Computed values

formula	system	theory	remark	result
missing O atom with 2 H atoms added, near the boundary of amorphous HfO2 on amorphous In3GaZn2O8	z = 0.1 Å into amorphous HfO2, with z = 0 at interface 1	DFT (r2SCAN)	one site in one model; the passivant doesn't stay bonded at the defect; this method missed its lab check	O–H interatomic distance, q = +4 0.973 Å; ν̃_harm(O-H), charge state +4 3608 1/cm; anharmonic O-H stretch vibration wavenumber, q = +4 3417 1/cm; harmonic O-D bond-stretching wavenumber, charge state q = +4 2627 1/cm; anharmonic O-deuterium stretching vibrational frequency in the +4 charge state 2525 1/cm
titanium substituting for indium together with added hydrogen near the amorphous Al2O3/amorphous In3GaZn2O8 interface	z = 2.3 Å into amorphous In3GaZn2O8, with z = 0 at interface 1	DFT (r2SCAN)	one site in one model; this method missed its lab check	O–H interatomic distance, q = +2 0.973 Å; ν̃_harm(O-H), charge state +2 3630 1/cm; anharmonic O-H stretch vibration wavenumber, q = +2 3439 1/cm; harmonic O-D bond-stretching wavenumber, charge state q = +2 2642 1/cm; anharmonic O-deuterium stretching vibrational frequency in the +2 charge state 2541 1/cm
missing O atom with 2 H atoms added, near the boundary of amorphous SiO2 on amorphous InGaZnO4	z = 1.6 Å into amorphous SiO2, with z = 0 at interface 1	DFT (r2SCAN)	one site in one model; the passivant doesn't stay bonded at the defect; its depth differs with its charge; this method missed its lab check	O–H interatomic distance, q = +4 1.023 Å; ν̃_harm(O-H), charge state +4 2611 1/cm; anharmonic O-H stretch vibration wavenumber, q = +4 2030 1/cm; harmonic O-D bond-stretching wavenumber, charge state q = +4 1901 1/cm; anharmonic O-deuterium stretching vibrational frequency in the +4 charge state 1598 1/cm
missing O atom with 2 H atoms added, near the boundary of amorphous Al2O3 on amorphous InGaZn4O7	z = 0.1 Å into amorphous Al2O3, with z = 0 at interface 1	DFT (r2SCAN)	one site in one model; the passivant doesn't stay bonded at the defect; this method missed its lab check	O–H interatomic distance, q = +4 0.985 Å; ν̃_harm(O-H), charge state +4 3314 1/cm; anharmonic O-H stretch vibration wavenumber, q = +4 2991 1/cm; harmonic O-D bond-stretching wavenumber, charge state q = +4 2413 1/cm; anharmonic O-deuterium stretching vibrational frequency in the +4 charge state 2244 1/cm
O vacancy decorated with NH near the interface of amorphous Al2O3 on amorphous InGaZnO4	z = 0.2 Å into amorphous InGaZnO4, with z = 0 at interface 1	DFT (r2SCAN)	one site in one model; the passivant doesn't stay bonded at the defect; this method missed its lab check	O–H interatomic distance, q = +3 0.968 Å; ν̃_harm(O-H), charge state +3 3685 1/cm; anharmonic O-H stretch vibration wavenumber, q = +3 3495 1/cm; harmonic O-D bond-stretching wavenumber, charge state q = +3 2683 1/cm; anharmonic O-deuterium stretching vibrational frequency in the +3 charge state 2581 1/cm
missing O atom with 2 H atoms added, near the boundary of amorphous HfO2 on amorphous InGa3Zn2O8	z = 0.1 Å into amorphous HfO2, with z = 0 at interface 2	DFT (r2SCAN)	one site in one model; the passivant doesn't stay bonded at the defect; this method missed its lab check	O–H interatomic distance, q = +4 0.970 Å; ν̃_harm(O-H), charge state +4 3671 1/cm; anharmonic O-H stretch vibration wavenumber, q = +4 3489 1/cm; harmonic O-D bond-stretching wavenumber, charge state q = +4 2672 1/cm; anharmonic O-deuterium stretching vibrational frequency in the +4 charge state 2575 1/cm
Ga dangling bond (backed by three N) with added H near the interface of SiO2 on GaN(1-100)	within GaN, 0.6 Å from interface no. 1	DFT (r2SCAN)	one site in one model; the passivant doesn't stay bonded at the defect; the defect moves or rebonds away from this site; this method missed its lab check	O–H interatomic distance, q = +2 0.977 Å; ν̃_harm(O-H), charge state +2 3588 1/cm; anharmonic O-H stretch vibration wavenumber, q = +2 3402 1/cm; harmonic O-D bond-stretching wavenumber, charge state q = +2 2612 1/cm; anharmonic O-deuterium stretching vibrational frequency in the +2 charge state 2513 1/cm
V_O + H near the interface of a-Al2O3 on bixbyite In2O3(001)	z = 1.9 Å into amorphous Al2O3, with z = 0 at interface 1	DFT (r2SCAN)	one site in one model; the passivant doesn't stay bonded at the defect; its depth differs with its charge; this method missed its lab check	O–H interatomic distance, q = +3 0.972 Å; ν̃_harm(O-H), charge state +3 3610 1/cm; anharmonic O-H stretch vibration wavenumber, q = +3 3401 1/cm; harmonic O-D bond-stretching wavenumber, charge state q = +3 2628 1/cm; anharmonic O-deuterium stretching vibrational frequency in the +3 charge state 2517 1/cm
missing O atom with 2 H atoms added, near the boundary of amorphous HfO2 on amorphous In2O3	z = 2.4 Å into amorphous In2O3, with z = 0 at interface 1	DFT (r2SCAN)	one site in one model; the passivant doesn't stay bonded at the defect; this method missed its lab check	O–H interatomic distance, q = +4 0.988 Å; ν̃_harm(O-H), charge state +4 3271 1/cm; anharmonic O-H stretch vibration wavenumber, q = +4 2950 1/cm; harmonic O-D bond-stretching wavenumber, charge state q = +4 2381 1/cm; anharmonic O-deuterium stretching vibrational frequency in the +4 charge state 2214 1/cm
an O vacancy with added 2 H near the interface of amorphous Al2O3 on amorphous InGa3Zn2O8	5.2 Å into the amorphous Al2O3 from interface 1	DFT (r2SCAN)	one site in one model; the passivant doesn't stay bonded at the defect; this method missed its lab check	O–H interatomic distance, q = +4 0.969 Å; ν̃_harm(O-H), charge state +4 3706 1/cm; anharmonic O-H stretch vibration wavenumber, q = +4 3534 1/cm; harmonic O-D bond-stretching wavenumber, charge state q = +4 2698 1/cm; anharmonic O-deuterium stretching vibrational frequency in the +4 charge state 2606 1/cm
an O vacancy with added 2 H near the interface of amorphous HfO2 on amorphous InGaZn4O7	0.9 Å into the amorphous InGaZn4O7 from interface 2	DFT (r2SCAN)	one site in one model; the passivant doesn't stay bonded at the defect; this method missed its lab check	O–H interatomic distance, q = +4 0.976 Å; ν̃_harm(O-H), charge state +4 3527 1/cm; anharmonic O-H stretch vibration wavenumber, q = +4 3287 1/cm; harmonic O-D bond-stretching wavenumber, charge state q = +4 2568 1/cm; anharmonic O-deuterium stretching vibrational frequency in the +4 charge state 2441 1/cm